ordered Hf₀.₅Ti₀.₅ (C2/m) by WC (remark: doubtful: it includes the strain energy of another functional's geometry) → mixing energy relative to Hf and Ti in the P63/mmc structure 37.35 meV atom⁻¹
ordered Hf₀.₂₅Ti₀.₇₅ (Imm2) by PET-MAD-S 1.6 (machine-learned potential) → mixing energy relative to Hf and Ti in the P63/mmc structure 38.88 meV atom⁻¹